* Tl4HF3, sheet: PET-MAD-S 1.6 (machine-learned potential) (remark: doubtful: the cell and its end members may not have kept one structure) enthalpy of mixing from the two-dimensional end members TlF and TlH of the same structure type 8.263 meV per atom
* Tl2HF, freestanding sheet: GGA-PBE (remark: doubtful: the cell and its end members may not have kept one structure) enthalpy of mixing from the two-dimensional end members TlF and TlH of the same structure type 11.33 meV per atom